{"formula": "C12H16F4O4", "sg": "P-1", "xc": "r²SCAN+rVV10", "bulk modulus [GPa]": 14}
{"formula": "YSc3Pd8Sn4", "sg": "R-3m", "xc": "r2SCAN meta-GGA", "formation energy [eV per atom]": -0.89}
{"formula": "MnNbTe4", "sg": "P2/m", "xc": "r²SCAN+rVV10", "nearest neighbours (Mn–Te) [Å]": 2.71, "nearest neighbours (Nb–Te) [Å]": 2.80}
{"formula": "Sn6SiO8", "sg": "P6_3mc", "xc": "r2SCAN meta-GGA", "electron density of states mass [m_e]": 1.0, "effective density of conduction states at 300 K [per cm³]": 2.5e+19, "distance to the next conduction band [eV]": 0.55, "hole mass [m_e]": 3.9, "hole density of states mass [m_e]": 12, "effective density of valence states at 300 K [per cm³]": 1e+21}